First-principles data

compound & space group & functional & density of states at the Fermi level [per eV per atom] \\
\hline
Ag6TcCl12 & No. 148 & r2SCAN+rVV10 & 0.27 \\
CaPt2GaSn & P4/nmm & r2SCAN meta-GGA & 0.56 \\
Ra4TeI5 & No. 71 & r2SCAN+rVV10 & 0.34 \\
Ta4NbRh & No. 65 & r2SCAN meta-GGA & 0.53 \\